{"formula": "unsupported (011) nanosheet comprising 8 cationic layers of orthorhombic Pbcn-Hf0.5Zr0.5O2", "case": "indices based on a 4.9 × 5.7 × 5.2 Å unit cell, layered Hf/Zr ordering, bare surfaces", "xc": "r2SCAN+rVV10", "remark": "not checked against measurements", "out-of-plane distance between metal-ion layers 1 and 2, numbered from the termination with the higher vacuum level [Å]": 1.547, "out-of-plane distance between metal-ion layers 2 and 3, numbered from the termination with the higher vacuum level [Å]": 1.981, "out-of-plane distance between metal-ion layers 3 and 4, numbered from the termination with the higher vacuum level [Å]": 1.986, "out-of-plane distance between metal-ion layers 4 and 5, numbered from the termination with the higher vacuum level [Å]": 1.836, "out-of-plane distance between metal-ion layers 5 and 6, numbered from the termination with the higher vacuum level [Å]": 1.995, "out-of-plane distance between metal-ion layers 6 and 7, numbered from the termination with the higher vacuum level [Å]": 1.954}
{"formula": "unsupported (101) nanosheet comprising 5 cationic layers of t-ZrO2 (P42/nmc)", "case": "indexed in a 3.6 × 3.6 × 5.2 Å basis, double-sided H2O adsorption, 6 per side per 45 Å² cell", "xc": "r2SCAN+rVV10", "remark": "not checked against measurements", "interlayer spacing between cation layers 1 and 2 (numbered from the surface, averaged over both faces) [Å]": 2.988, "interlayer spacing between cation layers 2 and 3 (numbered from the surface, averaged over both faces) [Å]": 2.973}
{"formula": "unsupported (101) nanosheet comprising 5 cationic layers of t-HfO2 (P42/nmc)", "case": "indexed in a 3.6 × 3.6 × 5.2 Å basis, double-sided HF adsorption, 1 per side per 45 Å² cell", "xc": "r2SCAN+rVV10", "remark": "not checked against measurements", "interlayer spacing between cation layers 1 and 2 (numbered from the surface, averaged over both faces) [Å]": 2.907, "interlayer spacing between cation layers 2 and 3 (numbered from the surface, averaged over both faces) [Å]": 2.927}